Si3Ge5 (space group P-43m, No. 215) by PBEsol (remark: doubtful: it includes the strain energy of another functional's geometry) → ΔH_mix from the Fd-3m end members Ge and Si 14.61 meV per atom
Si5Ge3 (space group P-43m) by revTPSS → ΔH_mix from the Fd-3m end members Ge and Si 26.21 meV per atom